Computed values

| compound | case | method | remark | result |
|---|---|---|---|---|
| bare Pt(111) | one impact of a neutral 6.8 eV Xe atom, incident at 30° from the normal, on a line that passes 0.97 Å from Pt at the top and 1.60 Å from Pt at the top, slab at 0 K, depths below the host's highest atom, negative above it | r2SCAN molecular dynamics | one trajectory, not a mean | ΔE_pot(t = 129.1 fs) 2.48 eV; ΔE_pot(t = 165.1 fs) 2.05 eV; ΔE_pot(t = 195.1 fs) 2.50 eV; ΔE_pot(t = 225.1 fs) 2.23 eV; ΔE_pot(t = 285.1 fs) 1.90 eV; ΔE_pot(t = 315.1 fs) 1.64 eV |
| bare W(100) | one impact of a neutral 8 eV He atom, incident along the normal, on a line that passes 0.35 Å from W 1.5 Å below the top and 1.87 Å from W 3.1 Å below the top, slab at 0 K, depths below the host's highest atom, negative above it | r2SCAN molecular dynamics | one trajectory, not a mean | ΔE_pot(t = 88.5 fs) 0.62 eV |
| Si(100)(2×1) with Cl–Si–Si–Cl dimers after replacement of Cl by F to a coverage of 0.8 × 10¹⁴ atoms/cm² | recoil ejection of F from the surface, F atom 0.44 Å below the topmost atom, with 1 F-Si bond to the surface, 6.88 eV recoil along the outward surface normal, 1.18 nm² cell, 0 K, single trajectory | r2SCAN molecular dynamics | - | ΔE_pot(t = 6.75 fs) 1.64 eV; ΔE_pot(t = 14.91 fs) 3.34 eV; ΔE_pot(t = 25.34 fs) 4.57 eV; ΔE_pot(t = 36.36 fs) 5.31 eV; ΔE_pot(t = 52.53 fs) 5.77 eV |
| rearranged form of amorphous SiO2 with OH | recoil ejection of OH from the surface, OH with 1 O-Si bond to the surface given 7.304 eV of translational energy straight out along the normal, its O starting 0.31 Å under the highest atom, single run in a 1.45 nm² cell at 0 K | r2SCAN molecular dynamics | a learned potential made the glass | ΔE_pot(t = 6.19 fs) 1.78 eV; ΔE_pot(t = 13.68 fs) 3.77 eV; ΔE_pot(t = 22.63 fs) 5.16 eV; ΔE_pot(t = 36.13 fs) 5.84 eV; ΔE_pot(t = 54.13 fs) 6.14 eV |
| Cl-terminated Si0.5Ge0.5(100)-(2×1) (one Cl per dimer atom) | recoil ejection of Cl from the surface, kick 50° from the outward normal at a random open azimuth to the Cl atom, which has 1 Cl-Ge bond to the surface and is outermost, 1.22 nm² cell at 0 K, one trajectory after a recoil of 5.251 eV | r2SCAN molecular dynamics | - | ΔE_pot(t = 16.89 fs) 0.82 eV; ΔE_pot(t = 39.75 fs) 2.59 eV; ΔE_pot(t = 69.73 fs) 3.34 eV; ΔE_pot(t = 102.16 fs) 3.60 eV |
| chlorinated monoclinic HfO2(-111), with 2.3 terminal Cl and 6.9 bridging Cl per nm² | one impact of a neutral 25 eV Ar atom, incident along the normal, aimed at a point 0.1 Å from the highest Hf atom, on a line that passes 0.10 Å from Hf at the top and 1.27 Å from O 1.5 Å below the top, slab at 0 K, depths below the host's highest atom, negative above it | r2SCAN molecular dynamics | one trajectory, not a mean | ΔE_pot(t = 138.4 fs) 9.02 eV; ΔE_pot(t = 222.4 fs) 8.70 eV |